{"formula": "Li2TlPO4", "sg": "I-42m", "xc": "HSE06", "remark": "doubtful", "hole mass (harmonic mean over directions) [m_e]": 0.872}
{"formula": "calcium magnesium sulfide (CaMgS2)", "sg": "P4/mmm", "xc": "PBEsol", "hole mass (harmonic mean over directions) [m_e]": 0.439, "shear modulus (Hill average) [GPa]": 45.62, "Young's modulus (Hill average) [GPa]": 111.9, "energy relative to the R-3m structure [meV/atom]": 47.29, "Poisson's ratio (Hill average)": 0.226}
{"formula": "LiTiPdTl", "sg": "F-43m", "xc": "LDA", "hole mass (harmonic mean over directions) [m_e]": 0.972}
{"formula": "SnGeSe4", "sg": "P-42c", "xc": "PBEsol", "remark": "doubtful: the gap is so narrow that the bands may be inverted", "hole mass (harmonic mean over directions) [m_e]": 0.204}
{"formula": "MgBiSbF12", "sg": "P1", "xc": "rVV10", "remark": "doubtful: two programs disagree under rVV10", "hole mass (harmonic mean over directions) [m_e]": 6.564}
{"formula": "rubidium magnesium antimonide (RbMgSb)", "sg": "P4/nmm", "xc": "mBJ", "remark": "doubtful", "hole mass (harmonic mean over directions) [m_e]": 0.630}
{"formula": "K2Mg2PAs", "sg": "P4mm", "xc": "mBEEF", "remark": "doubtful", "hole mass (harmonic mean over directions) [m_e]": 0.784}
{"formula": "rubidium lithium tin oxide (Rb2Li2SnO4)", "sg": "C2/m", "xc": "SCAN", "hole mass (harmonic mean over directions) [m_e]": 2.090}
{"formula": "strontium titanium tin oxide (Sr3TiSn2O9)", "sg": "P-3m1", "xc": "r2SCAN-L", "hole mass (harmonic mean over directions) [m_e]": 1.140}
{"formula": "cesium indium chloride (CsIn4Cl5)", "sg": "I4/m", "xc": "vdW-DF3-opt2", "hole mass (harmonic mean over directions) [m_e]": 0.681}
{"formula": "CsRb4I4Cl", "sg": "Immm", "xc": "r2SCAN+D3(BJ)-ATM", "hole mass (harmonic mean over directions) [m_e]": 1.354, "energy of mixing from CsRb4I5 and CsRb4Cl5 in the Immm structure [meV/atom]": 12.61}
{"formula": "RbNaH2Cl4", "sg": "I422", "xc": "r²SCAN", "remark": "doubtful", "hole mass (harmonic mean over directions) [m_e]": 1.394}
{"formula": "As4SeS3Cl4", "sg": "Cm", "xc": "HSE06+D3(BJ)", "hole mass (harmonic mean over directions) [m_e]": 1.253, "highest zone-centre vibration of the computed cell [cm⁻¹]": 392.1}
{"formula": "cesium lead aluminum chloride (CsPbAlCl6)", "sg": "P312", "xc": "mBJ", "remark": "doubtful", "hole mass (harmonic mean over directions) [m_e]": 8.785}
{"formula": "Li2RbPSeS3", "sg": "Cm", "xc": "TASK", "hole mass (harmonic mean over directions) [m_e]": 1.730}
{"formula": "cesium sodium sulfide (CsNaS)", "sg": "P63/mmc", "xc": "TASK", "remark": "doubtful", "hole mass (harmonic mean over directions) [m_e]": 1.185}
{"formula": "BaIn2TeSe3", "sg": "C2", "xc": "rev-vdW-DF2", "remark": "doubtful", "hole mass (harmonic mean over directions) [m_e]": 0.904}
{"formula": "hafnium manganese oxide (HfMn2O6)", "sg": "P-31m", "xc": "r2SCAN+rVV10", "remark": "not the ground state", "hole mass (harmonic mean over directions) [m_e]": 1.548, "largest spin moment on one atom [μB]": 2.601}
{"formula": "calcium cadmium aluminum oxide (CaCdAl8O14)", "sg": "C2", "xc": "HSE06", "remark": "doubtful", "hole mass (harmonic mean over directions) [m_e]": 1.549}
{"formula": "ZnGaAlSO3", "sg": "P1", "xc": "r²SCAN", "remark": "doubtful", "hole mass (harmonic mean over directions) [m_e]": 1.808}
{"formula": "Ag2NaAsSe4", "sg": "I-4", "xc": "r2SCAN+D3(BJ)", "remark": "doubtful", "hole mass (harmonic mean over directions) [m_e]": 1.208}
{"formula": "AcZn2VN4", "sg": "I-42m", "xc": "PBEsol", "hole mass (harmonic mean over directions) [m_e]": 0.667, "shear modulus (Hill average) [GPa]": 51.53, "Young's modulus (Hill average) [GPa]": 138.2, "elastic constant C11 [GPa]": 249.3, "elastic constant C12 [GPa]": 136.3}
{"formula": "LiCu3SSe", "sg": "P3m1", "xc": "LDA", "hole mass (harmonic mean over directions) [m_e]": 0.583}
{"formula": "ordered Sn0.125Si0.875C", "sg": "P-4m2", "xc": "TASK", "remark": "doubtful", "hole mass (harmonic mean over directions) [m_e]": 0.822}